{"compound": "AlInScN₃", "space_group": "No. 156", "system": "+2.4% uniaxial strain along [0001]", "method": "SevenNet-l3i5 (machine-learned potential)", "energy relative to the unstrained cell [meV/atom]": 3.375, "uniaxial stress, positive in tension [GPa]": 3.413}
{"compound": "C", "space_group": "No. 166", "system": "+1% uniaxial strain along [0001]", "method": "GFN1-xTB (tight binding)", "energy relative to the unstrained cell [meV/atom]": 0.076, "uniaxial stress, positive in tension [GPa]": 0.254}
{"compound": "Ba4Ta2O9", "space_group": "P63/m", "system": "+2.4% uniaxial strain along [1-100], other dimensions held", "method": "PET-MAD-S 1.6 (machine-learned potential)", "energy relative to the unstrained cell [meV/atom]": 4.350, "uniaxial stress, positive in tension [GPa]": 3.219}
{"compound": "D1a Ni₄Mo", "system": "-2% biaxial strain in the (110) plane", "method": "PET-OMAD-S (machine-learned potential)", "energy relative to the unstrained cell [meV/atom]": 9.998, "mean in-plane stress, positive in tension [GPa]": -7.347}
{"compound": "Ga₂AgPSe₂", "space_group": "No. 119", "system": "+0.5% biaxial strain in the (001) plane", "method": "MACE-MPA-0 (machine-learned potential)", "energy relative to the unstrained cell [meV/atom]": 0.252, "mean in-plane stress, positive in tension [GPa]": 0.334}
{"compound": "Ba5ZnCd5", "space_group": "Amm2", "system": "+1% biaxial strain in the (001) plane", "method": "SevenNet-0 (machine-learned potential)", "energy relative to the unstrained cell [meV/atom]": 0.558, "mean in-plane stress, positive in tension [GPa]": 0.242}
{"compound": "CuRb₄CsSb₂", "space_group": "No. 166", "system": "+2.25% shear strain between [0001] and [1-100]", "method": "PET-OMat-S+D3(BJ) (machine-learned potential)", "energy relative to the unstrained cell [meV/atom]": 0.171, "shear stress [GPa]": 0.063}
{"compound": "ZrO₂", "space_group": "No. 29", "system": "+3% shear strain between [010] and [100]", "method": "rigid-ion Morse (force field)", "energy relative to the unstrained cell [meV/atom]": 5.358, "shear stress [GPa]": 4.998}
{"compound": "Ti5Al", "space_group": "Cmmm", "system": "+1.6% biaxial strain in the (001) plane, other dimensions held", "method": "EAM (force field)", "energy relative to the unstrained cell [meV/atom]": 6.457, "mean in-plane stress, positive in tension [GPa]": 3.615}
{"compound": "InCuBa₂O₃S", "space_group": "No. 129", "system": "+1.5% shear strain between [110] and [001]", "method": "PET-OMAD-S (machine-learned potential)", "remark": "doubtful: the cells may differ in a second way, such as a distortion that only some of them made, so their differences needn't come from the stated change", "energy relative to the unstrained cell [meV/atom]": 0.525}
{"compound": "ordered In₀.₂₅Ga₀.₇₅Sb₀.₅As₀.₅", "space_group": "No. 156", "system": "+2.4% uniaxial strain along [1-100]", "method": "PET-MAD-S 1.6 (machine-learned potential)", "energy relative to the unstrained cell [meV/atom]": 3.698, "uniaxial stress, positive in tension [GPa]": 1.792}
{"compound": "Sn4CGe3", "space_group": "P3m1", "system": "+3.6% shear strain between [0001] and [1-100]", "method": "GFN1-xTB (tight binding)", "energy relative to the unstrained cell [meV/atom]": -0.687, "shear stress [GPa]": 0.442}
{"compound": "Al₂In₂NAs₃", "space_group": "No. 25", "system": "+2% uniaxial strain along [001]", "method": "GFN1-xTB (tight binding)", "remark": "doubtful: it relaxed to a cell whose proportions differ from the given one's by over 8%", "energy relative to the unstrained cell [meV/atom]": 0.402, "uniaxial stress, positive in tension [GPa]": 0.313}
{"compound": "In₂Co₂Y₃La", "space_group": "No. 8", "system": "+2% biaxial strain in the (001) plane, other dimensions held", "method": "PET-OMat-S (machine-learned potential)", "energy relative to the unstrained cell [meV/atom]": 7.254, "mean in-plane stress, positive in tension [GPa]": 2.216}
{"compound": "PbGaPt₂Ca", "space_group": "No. 129", "system": "-1.6% biaxial strain in the (001) plane", "method": "r²SCAN", "remark": "doubtful", "energy relative to the unstrained cell [meV/atom]": 2.269}
{"compound": "ScO₂", "space_group": "No. 12", "system": "-2.4% biaxial strain in the (001) plane", "method": "HSE06", "remark": "doubtful: two programs disagree under PBEsol", "energy relative to the unstrained cell [meV/atom]": 13.15}